crystal & symmetry & case & method & remark & ΔE_sub [eV] \\
\hline
YAcNa₂Se₄ & P2/m, #10 & Pb_Na (site 1 of 2), substituted fraction x = 1/8 & DFT-HSE06 & - & 2.71 \\
ordered Mg₀.₅Zn₀.₅O & I-42d, #122 & Ga_Zn, 1-in-8 doping, with +0.75% equibiaxial strain parallel to (001) & vdW-DF & doubtful: it includes the strain energy of another functional's geometry & 0.83 \\
D019 Ir₃Mo & - & Sr_Mo, substituted fraction x = 1/6 & vdW-DF-C09 & doubtful: it includes the strain energy of another functional's geometry & 3.05 \\
Pt2In3 & P-3m1 & As substituting for Pt, 1 in 12 & DFT-HSE06 & doubtful: it includes the strain energy of another functional's geometry & 2.49 \\